DFT results

r²SCAN+D3(BJ) predicts that Ag$_5$AuInSn in I2$_1$2$_1$2$_1$, orthorhombic (remark: doubtful: it includes the strain energy of another functional's geometry) has an energy of mixing ΔE$_{mix}$ (reference states: Ag$_6$InSn and Au$_6$InSn, both in space group P4/mmm) of -20.06 meV per atom.